First-principles data

* CrMoN2 in P4/mmm: HSE (remark: doubtful) maximum local spin moment 2.736 μB
* Co2Ga2Se5 in #164, at 4.5 GPa: HSE06+SOC maximum local spin moment 1.343 μB, largest magnitude of the atomic orbital moment μL 0.130 μB
* Sr8RuRhO12 in #148: r²SCAN maximum local spin moment 1.970 μB
* CsGdO2 in #194: GGA-PBEsol maximum local spin moment 6.771 μB